DFT results

With HSE06, we obtain for a Li_{Ag} center in chalcopyrite AgGaTe2 (1-in-8 replacement) (remark: doubtful: it includes the strain energy of another functional's geometry) a substitution energy E_sub of -1.40 eV.

Calculations on an Ag_{Cu} center in anti-ReO3 Cu3N (1-in-24 replacement) with r²SCAN+SOC (remark: doubtful: it includes the strain energy of another functional's geometry) yield a substitution energy E_sub of 0.82 eV.

Calculations on a P_{S} center (site 2 of 4) in S6Sn3Te2Zr (Cm) (1-in-12 replacement) with PET-OMat-S (machine-learned potential) yield a substitution energy E_sub of 1.31 eV.

Calculations on a S_{Se} center (5-fold site) in FKSe2Zr (P2_1/m) (1-in-16 replacement) with LDA (remark: doubtful: it includes the strain energy of another functional's geometry) yield a substitution energy E_sub of -0.58 eV.

Calculations on a Br_{Se} center (site 3 of 5) in Mo3NbS3Se5 (Cm) (1-in-10 replacement) with rev-vdW-DF2 (remark: doubtful: it includes the strain energy of another functional's geometry) yield a substitution energy E_sub of 0.48 eV.

Calculations on an Ag_{Pt} center (next to 3 Al and 6 Hf) in AlHfPt (P-62m) (1-in-9 replacement) with HSE06 yield a substitution energy E_sub of 2.95 eV.

With LDA, we obtain for a Ga_{Si} center in Cu2S4SiZn (Pc) (1-in-4 replacement) (remark: doubtful: it includes the strain energy of another functional's geometry) a substitution energy E_sub of 0.37 eV.

Calculations on a Ga_{Pt} center in Bi2O7Pt2 pyrochlore (1-in-8 replacement) with r²SCAN yield a substitution energy E_sub of -3.13 eV.

Calculations on a Ni_{Cu} center in Cu3Ge (P6_3/mmc) (1-in-18 replacement) with SevenNet-0 (machine-learned potential) yield a substitution energy E_sub of -0.39 eV.

Calculations on a Pd_{Co} center in AgCoRu6 (P4/mmm) (1-in-4 replacement) with HSE06 yield a substitution energy E_sub of -0.34 eV.

With r²SCAN, we obtain for a F_{O} center in O6RuSrTe (P312) (1-in-18 replacement) a substitution energy E_sub of -0.60 eV.

With HSE06, we obtain for a Ge_{Sb} center in O7SbY3 (Cmcm) (1-in-4 replacement) (remark: doubtful: it includes the strain energy of another functional's geometry) a substitution energy E_sub of 1.89 eV.

Calculations on Mg substituting for Al in Mn2AlB2 MAB phase (Cmmm) (1 in 5) with PET-OMat-S (machine-learned potential) yield a substitution energy E_sub of 1.03 eV.

With vdW-DF2, we obtain for a Zr_{Ta} center in AsTa (I4_1md) (1-in-18 replacement) (remark: doubtful) a substitution energy E_sub of -1.18 eV.

With WC, we obtain for Ga substituting for Cd (site 2 of 2) in CdZnO2 (P2) (1 in 6) (remark: doubtful: it includes the strain energy of another functional's geometry) a substitution energy E_sub of -1.58 eV.

With PBEsol, we obtain for a Fe_{V} center (site 1 of 3) in HfO8V3 (Pmmm) (1-in-9 replacement) a substitution energy E_sub of 3.39 eV.

With r²SCAN, we obtain for a Sn_{In} center in InMgSr3 (C2/c) (1-in-6 replacement) a substitution energy E_sub of -0.57 eV.

Calculations on a Cl_{Te} center (next to 5 Pb and 1 Sn) in Pb6SnTe7 (R-3) (1-in-14 replacement) with LDA (remark: doubtful) yield a substitution energy E_sub of -0.83 eV.

Calculations on Ga substituting for Mg in MgCu2SiS4 (Pmn21) (1 in 4) with OFR2 (remark: doubtful: it includes the strain energy of another functional's geometry) yield a substitution energy E_sub of 2.67 eV.

With PBEsol, we obtain for a Bi_{Te} center (6-fold site) in La2MoO12Te3 (Pnma) (1-in-12 replacement) a substitution energy E_sub of 1.27 eV.

Calculations on Co substituting for Ni (site 2 of 3) in Ti4RuNi3 (P4/mmm) (1 in 12) with PBEsol yield a substitution energy E_sub of -0.08 eV.

With r²SCAN, we obtain for a Mn_{Ir} center in Ir4Ni (C2/m) (1-in-24 replacement) (remark: doubtful) a substitution energy E_sub of -1.03 eV.

Calculations on a Hf_{Ca} center (next to 12 Al, 3 Ba and 1 Ca) in ordered Ba0.25Ca0.75Al2 (P3m1) (1-in-9 replacement) with HSE06 (remark: doubtful: it includes the strain energy of another functional's geometry) yield a substitution energy E_sub of 0.82 eV.

Calculations on Hf substituting for Ir in Mo3Ir (Pm-3n) (1 in 8) with SevenNet-0 (machine-learned potential) yield a substitution energy E_sub of 0.36 eV.

With HSE06, we obtain for Sb substituting for Si (4-fold site) in Ca2MgCu4Si3 (P-4m2) (1 in 12) a substitution energy E_sub of -0.78 eV.

Calculations on a Co_{Ge} center in alpha-PbO2-type GeO2 (1-in-8 replacement) with GAM (remark: doubtful: it includes the strain energy of another functional's geometry) yield a substitution energy E_sub of 3.67 eV.

With r²SCAN+SOC, we obtain for a Si_{P} center in B4GaP4Sb (I-4) (1-in-16 replacement) (remark: doubtful: it includes the strain energy of another functional's geometry) a substitution energy E_sub of 1.64 eV.

With HSE06, we obtain for a Pb_{Bi} center (next to 1 Bi, 6 Ca and 1 Zn) in Bi3Ca2Zn2 (P-1) (1-in-12 replacement) a substitution energy E_sub of 0.55 eV.

Calculations on a Pb_{Tl} center in AgCl6CuTl2 (I4/mmm) (1-in-8 replacement) with rMS-RPBEl (remark: doubtful: it includes the strain energy of another functional's geometry) yield a substitution energy E_sub of -0.45 eV.

With r²SCAN, we obtain for a Re_{Mn} center in Al2MnV (P4/mmm) (1-in-8 replacement) (remark: doubtful: it includes the strain energy of another functional's geometry) a substitution energy E_sub of 0.25 eV.

Calculations on an In_{Mo} center in A15 GeMo3 (1-in-24 replacement) with SG4 (remark: doubtful: it includes the strain energy of another functional's geometry) yield a substitution energy E_sub of 2.76 eV.

With PBEsol, we obtain for Ge substituting for Al in Zr5Al3N (P63/mcm) (1 in 12) a substitution energy E_sub of -1.17 eV.